Calculated properties

Pd₂Se₃S (Pc), at 2 GPa by GGA-PBE → D(E) averaged from about 0.4 eV below to about 0.4 eV above EF 0.556 states/eV per atom
Ta₂SrLi₂S₇ (I4/mmm) by r2SCAN+SOC (remark: doubtful: the average over energy may be far from the value at the Fermi level itself, and can even change the other way) → D(E) averaged from about 0.4 eV below to about 0.4 eV above EF 0.122 states/eV per atom
ZrHfC₂ (Imma) by revPBE → D(E) averaged from about 0.4 eV below to about 0.4 eV above EF 0.152 states/eV per atom
Pt5Pd2NiSi8 (Pm) by r²SCAN → D(E) averaged from about 0.4 eV below to about 0.4 eV above EF 0.263 states/eV per atom
AlMn₂O₄ (Imma) by GGA-PBE → D(E) averaged from about 0.4 eV below to about 0.4 eV above EF 0.360 states/eV per atom, largest atomic spin magnetic moment 3.572 Bohr magnetons
Sn₂Si₄C₅Ge (P3m1) by GGA-PBE → D(E) averaged from about 0.4 eV below to about 0.4 eV above EF 0.151 states/eV per atom
Cu₃Se₂Te (P3m1), under biaxial strain of +3% in the (0001) plane, other dimensions fixed by DFT-LDA → D(E) averaged from about 0.4 eV below to about 0.4 eV above EF 0.360 states/eV per atom
TiNbAlC (P-6m2) by GGA-PBEsol → D(E) averaged from about 0.4 eV below to about 0.4 eV above EF 0.345 states/eV per atom, relative energy vs. the P3̄m1 ordering with 0% heteroatomic pairs -20.36 meV per atom
V₂ZrHf₂Se₁₀ (R3m) by GGA-PBE (remark: doubtful: the average over energy may be far from the value at the Fermi level itself, and can even change the other way) → D(E) averaged from about 0.4 eV below to about 0.4 eV above EF 0.412 states/eV per atom
Ni₂Co₃Si₁₀ (C2/m), uniaxially strained by +3% along [010] by GGA-PBE → D(E) averaged from about 0.4 eV below to about 0.4 eV above EF 0.234 states/eV per atom, strain energy 7.180 meV per atom, applied uniaxial stress (σ > 0 for tension) 6.120 GPa
MnLiSeTe (Cm), uniaxially strained by +1.5% along [100] by GGA-PBEsol → D(E) averaged from about 0.4 eV below to about 0.4 eV above EF 0.256 states/eV per atom, largest atomic spin magnetic moment 3.884 Bohr magnetons, applied uniaxial stress (σ > 0 for tension) 0.594 GPa
NiPd₄Pt₃Si₈ (Pm), +3% strain along [100], no Poisson relaxation by DFT-LDA → D(E) averaged from about 0.4 eV below to about 0.4 eV above EF 0.263 states/eV per atom, applied uniaxial stress (σ > 0 for tension) 8.047 GPa
ReMo₂WS₈ (Pmm2) by r2SCAN+rVV10 → D(E) averaged from about 0.4 eV below to about 0.4 eV above EF 0.227 states/eV per atom
TaHfN (Pmn2₁), Pmn21 chemical order, 50% hetero-pairs by optB88-vdW → D(E) averaged from about 0.4 eV below to about 0.4 eV above EF 0.317 states/eV per atom
SbB₅N₆ (P6̄m2) by r2SCAN+rVV10 → D(E) averaged from about 0.4 eV below to about 0.4 eV above EF 0.149 states/eV per atom
Mo₂WNbS₈ (Pmm2), uniaxially strained by -2% along [100] by GFN1-xTB (tight binding) → D(E) averaged from about 0.4 eV below to about 0.4 eV above EF 0.287 states/eV per atom, strain energy 2.966 meV per atom, applied uniaxial stress (σ > 0 for tension) -3.001 GPa
NbV₃S₄Se₄ (P6̄m2) by PBE+D3(BJ) → D(E) averaged from about 0.4 eV below to about 0.4 eV above EF 0.501 states/eV per atom, DOS spin polarization near EF -12.16 %, largest atomic spin magnetic moment 0.824 Bohr magnetons
Ti₅S₈ (C2/m), ε_biax = +1.2% in the (001) plane by r²SCAN → D(E) averaged from about 0.4 eV below to about 0.4 eV above EF 0.554 states/eV per atom, strain energy 2.185 meV per atom, mean in-plane stress (negative in compression) 1.832 GPa
Mn2FeTe3 (R32), -0.75% biaxial strain in the (0001) plane by DFT-LDA → D(E) averaged from about 0.4 eV below to about 0.4 eV above EF 1.151 states/eV per atom, DOS spin polarization near EF -44.30 %, largest atomic spin magnetic moment 3.416 Bohr magnetons
Cu₇Mo₃Ti₃ (R3m) by r²SCAN → D(E) averaged from about 0.4 eV below to about 0.4 eV above EF 0.983 states/eV per atom
Ni₇IrSi₄ (P3̄m1) by r2SCAN+rVV10 → D(E) averaged from about 0.4 eV below to about 0.4 eV above EF 0.497 states/eV per atom
TiV2NbO8 (Pmmm), -0.8% uniaxial strain along [100] by GGA-PBE → D(E) averaged from about 0.4 eV below to about 0.4 eV above EF 0.485 states/eV per atom, DOS spin polarization near EF 76.25 %, largest atomic spin magnetic moment 1.275 Bohr magnetons, strain energy 0.711 meV per atom, applied uniaxial stress (σ > 0 for tension) -2.350 GPa
Ge₁₁C (P3m1) by GGA-PBEsol → D(E) averaged from about 0.4 eV below to about 0.4 eV above EF 0.094 states/eV per atom
In₄B₂N₃P₃ (P3m1) by DFT-LDA → D(E) averaged from about 0.4 eV below to about 0.4 eV above EF 0.195 states/eV per atom